DFT results

* a regular O atom near the interface of amorphous HfO2 on amorphous In3GaZn2O8, 4.0 Å into the amorphous In3GaZn2O8 from interface 1, total charge +1, reaction: O-H → H on another O, sought towards the channel's middle: HISS + transition-state theory with a kT/h prefactor (remark: one path at one site in one model; the products have a lower arrangement; not checked against measurements) log10 of the zero-point-corrected reverse rate per second (at 125 °C) 7.5, log10 of the zero-point-corrected reverse rate per second (at 400 °C) 10.0
* solid Sn(C6H6NSe)(Me)2Cl (C6H6NSe has SMILES Cc1cccnc1[Se-]), P21/c molecular crystal with 4 formula units in the primitive unit cell: PBE0-D4//rev-vdW-DF2 (remark: the same calculation in rev-vdW-DF2 missed its lab check on differences between like compounds) static sublimation energy (no vibrations) 110.0 kJ/mol, sublimation enthalpy at 298 K (estimated as the static energy minus 2RT) 105.0 kJ/mol, D4 dispersion part of the static sublimation energy 104.6 kJ/mol
* zinc-blende GaAs (space group F-43m), Al migration by the interstitial mechanism, path: the lowest for long-range travel, charge +1: DFT-PBEsol (remark: a rival form or path lies close; the same calculation in r2SCAN missed its lab check) lowest principal value of the saddle's elastic dipole less the ground state's orientation average (positive if it expands the crystal) -0.7 eV, middle principal value of the saddle's elastic dipole less the ground state's orientation average (positive if it expands the crystal) -0.7 eV, highest principal value of the saddle's elastic dipole less the ground state's orientation average (positive if it expands the crystal) 8.0 eV
* a-In-Zn-O (cation ratio In:Zn = 1:1), O atom (bonded to 4 In; 3.03 Å from the defect) at interstitial H (charge -1; as H on metal; nearest metals In at 1.8 Å, Zn at 1.9 Å, In at 2.5 Å, In at 2.8 Å and Zn at 2.8 Å): HSE06 on r2SCAN geometries (remark: such values missed their lab check; a learned potential made the glass; usually not the lowest form at this charge) quadrupole coupling C_Q of ¹⁷O 2.56 MHz
* stack of 5 WS2 monolayers arranged AbA, BcB, CaC, AbA, BcB from bottom to top, stacking notation starts at the bottom, capitals mark anions: rev-vdW-DF2 (remark: not checked against measurements) lattice constant (fixed at the lone layer's) 3.170 Å, interlayer binding energy (per interface) 22.55 meV/Å², electrostatic potential step (vacuum above minus below) -244.4 mV, out-of-plane 2D polarization (positive upward) -2.164 pC/m
* a-InGaZnO4, O atom (bonded to 1 Ga and 3 Zn; 2.95 Å from the defect) at an O vacancy (charge 0; the missing O was bonded to 1 In, 1 Ga and 2 Zn; nearest metals Zn at 1.5 Å, Ga at 2.0 Å, Zn at 2.3 Å, In at 2.9 Å and Ga at 3.3 Å): LAK on r2SCAN geometries (remark: such values missed their lab check; a learned potential made the glass) quadrupole coupling C_Q of ¹⁷O 2.46 MHz
* the reaction cyclo[CH(SiI3)CHCHCHCH]* → (Cp)* + SiI3* on Si-terminated NiSi2(111): rev-vdW-DF2 (remark: this method missed its lab check; a lower path, on which other bonds change too, may exist) activation barrier from the adsorbed reactant 1.42 eV, energy of the transition state relative to the gas-phase reactant -0.27 eV
* reaction Cu(hfac)2* → Cu(CF3C(O)CC(CF3)O)(hfac)* + H* on Al-terminated θ-CuAl2(001) precovered with 0.5 hfac per nm², 1.83 nm² cell, hfac: hexafluoroacetylacetonate: rev-vdW-DF2 (remark: this method missed its lab check on clean surfaces' barriers; an adsorbed state may be short-lived; it may split as it lands; the surface itself rearranges) activation barrier from the adsorbed reactant 2.48 eV
* bare Ru(0001) surface, Ge atom (in GeH; bonded to H, and to 3 Ru of the surface) of reacted GeH4 (split into GeH (on Ru) and 3 × H (on Ru)), adsorbed at an areal density of 0.99/nm²: r2SCAN+rVV10 (remark: other products may be lower) bond length Ge-H 1.53 Å, bond length Ge-Ru (to the surface) 2.43 Å, height above the adsorbate-free surface's top heavy atom 1.9 Å
* hydroxylated monoclinic HfO2(-111), with 2.3 terminal OH and 2.3 bridging OH per nm², reaction O-H* + O-Hf(NEt2)3* → (O)2Hf(NEt2)2* + HNEt2 (later ligand exchange; following O-H* + Hf(NEt2)4 → O-Hf(NEt2)3* + HNEt2; the grafted Hf is bonded to two O of the surface), 1.31 nm² cell: r2SCAN+rVV10 H-N distance at the transition state (a bond that the reaction forms) 1.37 Å, O-H distance at the transition state (a bond that the reaction breaks) 1.21 Å, Hf-N distance at the transition state (a bond that the reaction breaks, shorter of two) 2.20 Å, Hf-N distance at the transition state (a bond that the reaction breaks, longer of two) 3.67 Å, lower bound on the transition state's imaginary frequency 1004 cm-1
* the rock-salt TaC(001) / bcc W(110) junction, listed from the bottom up, matched at 5:7 surface cells, strained by up to 0.3%, each crystal's close-packed rows turned from the last one's by 9°: DFT-r2SCAN (remark: an idealized interface) interlayer spacing (between the lower TaC and the upper W) 2.17 Å, shortest C-W distance (between the lower TaC and the upper W) 2.13 Å, shortest Ta-W distance (between the lower TaC and the upper W) 2.65 Å
* rutile polymorph of TiO2, (101) film strained 50% of the way to the lattice of RhO2, space group P21/c, the ideal rutile cell's axes: DFT (LDA) (remark: the same calculation in PBEsol on the r2SCAN+rVV10 structure missed its lab check) optical permittivity along a 7.55, optical permittivity along b 7.43, optical permittivity along c 8.83
* gas-phase reaction ZnMe(SH) → ZnMe + SH: a collision-limit estimate on r2SCAN-D4//PBE0-D3(BJ) (remark: not checked against measurements) log10 of an upper bound on the high-pressure rate constant in s⁻¹ (200 °C) -22.8, log10 of an upper bound on the high-pressure rate constant in s⁻¹ (300 °C) -15.9, log10 of an upper bound on the high-pressure rate constant in s⁻¹ (400 °C) -11.1
* hydroxylated α-cristobalite SiO2(101) with 4.9 single silanols per nm², reaction O-SiMe3* + InMe3 → O-InMe2* + SiMe4 (inhibitor's displacement; following O-H* + SiMe3(NMe2) → O-SiMe3* + HNMe2; the grafted Si is bonded to one O of the surface), slab model with a 1.63 nm² lateral cell: r2SCAN+rVV10 length of the new In-O bond in the product 2.12 Å
* InAs, silicon replacing indium, net charge +1 e: DFT-PBEsol (remark: the host's gap nearly or wholly closes in this functional) stretching force constant between Si and As (the 4 nearest As) 5.1 eV/Å²
* rutile polymorph of TiO2, (101) film strained 25% of the way to the lattice of MoO2, space group P1, the ideal rutile cell's axes, single domain at 0 K and fixed strain: r2SCAN+rVV10 with PBEsol's Born charges and ε∞ (remark: this method missed its lab check; its symmetry isn't settled; undoped rutile TiO2 comes out much too soft) permittivity between fields of ±1 MV/cm (normal to the film) 310, polarization induced by 1 MV/cm (normal to the film, in the stiffer sense) 27.27 μC/cm², energy density stored at 1 MV/cm (normal to the film, in the stiffer sense) 11.55 J/cm³